Simulation summary

At the r²SCAN level, an O-vacancy center (2 adjacent O exchanged for 2 N) near the interface in model 2 of the all-amorphous SiO2-on-InGaZnO4 heterostructure (1.3 Å into the a-InGaZnO4 from interface 2) (remark: one site in one model; shallow levels aren't counted; the defect moves or rebonds away from this site; includes a wider rearrangement of the stack; a more oxidized form may be more stable) shows a stable charge state at the VBM of amorphous InGaZnO4 of 6 e.